First-principles data

| Compound | Symmetry | System | Functional | Remark | Result |
|---|---|---|---|---|---|
| amorphous Ga-Zn-O with Ga:Zn = 1:1 | - | O atom (bonded to 2 Ga and 1 Zn; 3.10 Å from the defect) at interstitial H (charge +1; as a hydroxyl; nearest metals Ga at 2.3 Å, Ga at 2.3 Å, Zn at 2.4 Å, Ga at 2.7 Å and Zn at 3.0 Å) | r²SCAN | such values missed their lab check; a learned potential made the glass; includes a lasting rearrangement of the glass; the sign means little, as η is near 1 | ¹⁷O C_Q 4.66 MHz; EFG asymmetry parameter η 0.96 |
| a-SiO₂ surface, OH coverage 4.1 nm⁻² | - | etch step (*O)2Si(OH)2 + H2O(g) → (*O)Si(OH)3 + *OH (H2O breaking the Si-O back bond), initial d(Si–O) = 1.60, 1.63, 1.64, 1.64 Å at one Si site, 1.45 nm² supercell | ωB97M-V//r2SCAN+rVV10 with a CCSD(T) cluster correction | r2SCAN+rVV10 missed its lab check on barriers; a higher saddle may lie on the way; one patch of a glass that a learned potential made; one site of one small amorphous model; the surface is metastable, as it has a lower form | energy barrier for the back reaction 1.09 eV |
| second intermediate along the pathway by which H₃PO₄ breaks the Sn–O bond of Sn(OH)₃-OSn(OH)₃ (a cluster representing SnO₂) in water | - | 2 further explicit waters, etchant at 1 mol/L, a path on which the metal first binds the new group; at this point: with the bond whole and a new group other than water on the metal | B3LYP-D4/C-PCM | - | Sn-O bond distance (bond to the leaving group) 2.167 Å |
| amorphous In-Ga-Zn-O (In:Ga:Zn = 3:2:1) | - | O atom (bonded to 3 In and 1 Ga; 2.91 Å from the defect) at an O vacancy (charge 0; the missing O was bonded to 3 In and 1 Ga; nearest metals Ga at 1.6 Å, In at 2.0 Å, In at 2.6 Å, In at 2.6 Å and In at 3.6 Å) | r²SCAN | such values missed their lab check; a learned potential made the glass | ¹⁷O C_Q 1.53 MHz; EFG asymmetry parameter η 0.52 |
| titanium | P6₃/mmc, no. 194 | free-standing (101̄0) slab, 0.51 nm thick,, 4 atomic planes, both surfaces ending in Ti 0.85 Å above the adjacent plane as cut | RPBE on rescaled r2SCAN geometries | a lower magnetic state may have been missed; functionals differ widely on its moments | N(E_F) 2.08 states/(eV atom) |
| a single Sn adatom on bare TaC(100) | - | - | rev-vdW-DF2 | the same calculation in r2SCAN+rVV10 missed its lab check on metal adatoms | adsorption energy referenced to the isolated gas-phase atom (negative if bound) -3.516 eV |
| the aqueous cleavage of the Ta-O bond of TaO(OH)2-OTaO(OH)2 (a cluster model of Ta2O5) by HF | - | 4 further explicit waters, etchant at 1 mol/L, a path on which the metal first binds the new group | ωB97M-V/C-PCM//B3LYP-D4 | this method missed its lab check; the vibrations don't confirm a saddle; the metal has fewer neighbors than in many solids, so may react far more easily than its film; the metal may hold too few waters; ωB97M-V's barriers on metals are below measured ones; forms with a further bridge, which can be much lower, were left out | Gibbs free energy of activation ΔG‡ at 25 °C for the greatest climb from the reactants or any previously reached minimum 88.7 kJ/mol; log10 of the Eyring rate constant per bond (s⁻¹) at 25 °C and 1 M etchant -2.7 |
| 4H-silicon carbide | - | aluminum-on-carbon substitution, C(k) site, total magnetization 1 μ_B (q = +4) and 2 μ_B (q = +3) | DD-r2SCAN | it has rearranged away from the named sites; the spin is unsure | mass-weighted atomic displacement between the relaxed +4 and +3 charge states 7.03 amu^½ Å; maximum displacement of any atom between the q = +4 and q = +3 geometries 1.27 Å |
| interstitial H near the interface of amorphous La2O3 on amorphous SiO2 | - | 4.0 Å into the amorphous La2O3 from interface 1, bonded to 1 La + 1 O at charge +1, bonded to 3 La at charge -1 | r²SCAN | one site in one model; includes a wider rearrangement of the stack; the same calculation in HSE06 missed its lab check | ε(+1/-1) − E_VBM, a-La₂O₃ 2.60 eV |
| solid Nb(C9H18N)4 (C9H18N has SMILES CC(C)(C)C(=[N-])C(C)(C)C) | - | molecular crystal, space group Pnna, 4 formula units per primitive cell | rev-vdW-DF2 | - | mean Nb-N bond length 1.941 Å; smallest intermolecular H–H separation 2.00 Å; nearest C–H distance between neighboring molecules 2.91 Å; smallest intermolecular C–C separation 3.69 Å |
| oxygen interstitial near the heterointerface of an amorphous HfO₂ film on amorphous InGa₃Zn₂O₈ | - | a-HfO₂ side, 3.4 Å from interface 2, nearest neighbors 2 Hf and 1 O (q = +2), 3 Hf (q = -2) | HISS | one site in one model; includes a wider rearrangement of the stack; the defect moves or rebonds away from this site; not converged with the cell's size; its depth differs with its charge; the same calculation in HSE06 missed its lab check | ε(+1/-2) − E_VBM, a-InGa₃Zn₂O₈ 2.08 eV |
| rutile TiO₂ with 2 In_Ti and 1 V_O per 24-f.u. cell | - | most stable configuration found, cell and ions fully relaxed, P1 symmetry, ideal rutile axes (a ≤ b) | GGA-PBEsol | the same calculation in r2SCAN+rVV10 missed its lab check; the rutile cell can't hold a distortion that may lower it; the cell is polar, so this may be a frozen ferroelectric's response; undoped rutile TiO2 comes out much too soft | soft-mode frequency (E ∥ a) 29 cm^-1; frequency of the soft mode polarized along b 29 cm^-1; soft-mode frequency (E ∥ c) 29 cm^-1; ratio of the soft-mode dielectric strength to the ionic permittivity along a 0.41; soft-mode fraction of the ionic dielectric constant along b 0.36; ratio of the soft-mode dielectric strength to the ionic permittivity along c 0.55 |
| amorphous Ga-Zn-O with Ga:Zn = 2:1 | - | O atom (bonded to 3 Ga; 3.00 Å from the defect) at an O vacancy holding one H (charge +1; as H on metal; the missing O was bonded to 2 Ga and 1 Zn; nearest metals Ga at 1.7 Å, Zn at 1.8 Å, Ga at 3.0 Å, Zn at 3.3 Å and Ga at 3.5 Å) | HSE06 on r2SCAN geometries | such values missed their lab check; a learned potential made the glass | ¹⁷O C_Q 4.59 MHz |
| monoclinic gallia | - | technetium-on-gallium substitution, charge +3, spin 1/2, on the Ga site with 4 O at a mean 1.84 Å, about Cs symmetry, nucleus: O with 1 Tc at 1.73 Å and 2 Ga at 2.19 to 2.20 Å, 1.73 Å from the atom with the most spin | HSE | - | smallest-magnitude principal value of the ¹⁷O hyperfine tensor 8.43 MHz; ¹⁷O principal hyperfine coupling constant (middle by magnitude) 8.80 MHz; ¹⁷O A-tensor eigenvalue of largest magnitude -40.1 MHz; A_iso^core(¹⁷O) 9.90 MHz |
| CF2 adsorbed on GaN(0001), with H on three in four of the top Ga atoms | - | coverage 0.95 per nm², intact | HSE06-D3//r2SCAN+rVV10 | not checked against measurements; the slab has an unscreened polarization field; at best metastable, as a reacted form is lower in r2SCAN+rVV10 | adsorption energy E_ads (negative = exothermic) -1.19 eV |
| tantalum disilicide | P6₂22, no. 180 | calcium-on-silicon substitution, rich limits from the elemental reference phases or the onset of spontaneous vacancy formation, neglecting secondary compound phases | RPBE on r2SCAN geometries | not checked against measurements | solution energy of Ca under Ta-rich conditions, relative to bulk Ca 2.83 eV; solution energy of Ca under Si-rich conditions, relative to bulk Ca 3.50 eV |
| a free-standing (0001) film of 7 cation layers cut from wurtzite (P63mc) GaN | - | 2×2 cell, with 3 × (OH⁻ added on the positive face and H⁺ added on the negative face), doped with 1 In for Ga per 35 Å² cell, dopants in the outermost cation layer at the polarization's positive face | r2SCAN+rVV10 | not checked against measurements | solution energy (taking up wurtzite InN and giving off wurtzite GaN) -0.849 eV per In |
| amorphous In-Ga-Zn-O (In:Ga:Zn = 1:4:1) | - | Ga atom (bonded to 5 O; to 6 O without the defect; 3.14 Å from the defect) at interstitial H (charge +1; as a hydroxyl; nearest metals Ga at 2.3 Å, Ga at 2.4 Å, Ga at 2.7 Å, Ga at 3.0 Å and Ga at 3.0 Å) | LAK on r2SCAN geometries | such values missed their lab check; a learned potential made the glass | ⁷¹Ga quadrupolar coupling constant C_Q 21.4 MHz |
| MFM capacitor at V = 0 (film: Pca21 Hf₀.₅Zr₀.₅O₂ (001), both electrodes: RuO₂ (100) with O termination) | - | 8 cation planes thick, ordered alloy, rutile RuO2 strained to fit the film, abrupt single-domain model, polarization counted from cubic fluorite, with 1/2 N added for each outermost cation at its top interface, at the top electrode | PBEsol on r2SCAN+rVV10 geometries | the same calculation in r2SCAN+rVV10 missed its lab check; sensitive to spin; includes any change in the interface's bonding | change in the interfacial barrier E_C − E_F on ferroelectric switching (P away from minus toward the electrode) 0.02 eV |
| SiH₄ on I-precovered Mo(110) (6.2 I/nm²) | - | 1.12 nm² of surface per periodic cell | r2SCAN+rVV10//rev-vdW-DF2 | the same calculation in rev-vdW-DF2 missed its lab check on clean surfaces; the layer rearranges into a higher form than its reference, and a lower one may exist; it may split as it lands; an adsorbed state may be short-lived | ΔΔE_ads vs. clean surface (positive = weaker binding) 2.29 eV |
| Si(100)-(2×1), with one H on each dimer atom | - | Cl atom (bonded to Si of the surface) of adsorbed atomic Cl, coverage 0.85 per nm² | r2SCAN ΔSCF on r2SCAN+rVV10 geometries | its lab check passed, but had no case like this; a bond of the surface opens | Cl 2p3/2 binding energy (referenced to the vacuum level of the adsorbate-free surface, calibrated to one measured line) 203.97 eV |
| pristine (111) facet of Au | - | ordered monolayer of the carboxylic acid C7H6O2 (R-COOH → RCOO* + ½ H2, R = phenyl) | BEEF-vdW on rev-vdW-DF2 geometries | this kind of calculation missed its lab check; without the herringbone reconstruction | grafting density giving the lowest per-molecule energy (of 3.43, 3.92 and 4.58) 4.58 molecules/nm² |
| Ru substituting for Sc at the Al₃Sc(111)/N-terminated TiN(111) coincidence interface | - | area per solute 0.87 nm², supercell with 1:4 surface cells, rotation angle 0°, in-plane strains in TiN of -3.4% and -3.4% | r²SCAN | not checked against measurements; an idealized interface, with no sites tried inside the TiN | solute binding energy at the most stable site relative to a substitutional site in bulk Al₃Sc, negative if bound -0.44 eV |
| amorphous In-Ga-Zn-O (In:Ga:Zn = 2:3:1) | - | O atom (neighbours Zn at 1.93 Å (which has 4 O), In at 2.08 Å (4 O), In at 2.10 Å (5 O); 2.38 Å from the defect) at an O vacancy holding two H (charge 0; as two H on metals; the missing O was bonded to 2 In and 1 Ga; nearest metals Ga at 1.8 Å, In at 2.1 Å, In at 2.5 Å, Ga at 3.0 Å and Zn at 3.0 Å) | r2SCAN ΔSCF | not checked against measurements; a learned potential made the glass | O 1s XPS binding energy shift vs. the mean over O atoms in the defect-free film 0.00 eV |